Simulation summary

Compound & System & Method & Remark & Smallest bonded Ru–Al distance [angstrom] & Longest Ru–Al bond [angstrom] & min. Ru-Ru bond distance [angstrom] & max. Ru-Ru bond distance [angstrom] & Ru–Cl(ads) bond length [angstrom] \\
\hline
clean RuAl(110) & surface Ru atom (bonded to 6 Al and 4 Ru, and to Cl of the adsorbate; level with the adsorbate-free surface's top heavy atom; one of 2 alike) beside intact adsorbed MoO2Cl2, 1.00 nm⁻² coverage & r2SCAN+rVV10 & partly dissociated, with a bond stretched by over 18%; at best metastable, as a reacted form is lower & 2.52 & 2.62 & 2.87 & 3.05 & 2.68 \\